Simulation summary

r2SCAN run on Ti3ZnC (Cmcm, No. 63) finished: mean Bader effective charge Q_B of Ti = 1.25 e, mean Bader effective charge Q_B of Zn = -1.55 e, mean Bader effective charge Q_B of C = -2.21 e